First-principles data

* TlCu4S3 (space group P4/mmm): HSEsol formation energy -0.31 eV atom⁻¹
* BiCdO3 (space group R3), nonmagnetic calculation: r2SCAN+D4 formation energy -1.20 eV atom⁻¹
* AlF3 (space group P4132): r²SCAN formation energy -3.73 eV atom⁻¹; vs experimental value: AlF3 (R-3c): formation enthalpy -1504 kJ/mol (298 K)
* TiAlGe (space group I41/amd): r²SCAN formation energy -0.33 eV atom⁻¹
* YPdIn2 (space group Cmcm): r²SCAN formation energy -0.76 eV atom⁻¹
* Fr2CuTaS4 (space group C2): r2SCAN+rVV10 formation energy -1.28 eV atom⁻¹
* PbTi(AsO4)2 (space group C2/m): r²SCAN formation energy -1.87 eV atom⁻¹
* Ba2CuIrO6 (space group I4/mmm): r²SCAN formation energy -1.79 eV atom⁻¹
* La3Mg2SbO9 (space group P1): r²SCAN formation energy -3.10 eV atom⁻¹
* Cs3Cu7Se6 (space group Cm), nonmagnetic calculation: r2SCAN+rVV10 formation energy -0.59 eV atom⁻¹
* Co3Pd (space group Pm-3m): r²SCAN formation energy 0.05 eV atom⁻¹
* YOsB2 (space group Pnma): PBE formation energy -0.57 eV atom⁻¹
* LaLuO3 (space group P3m1): HSE06 formation energy -3.50 eV atom⁻¹
* CrVO3(OH) (space group Pm): r²SCAN formation energy -2.21 eV atom⁻¹
* ScTiGe (space group P4/nmm): PBE formation energy -0.72 eV atom⁻¹
* Ca2AuZnGe2 (space group Pmc21): PBE formation energy -0.60 eV atom⁻¹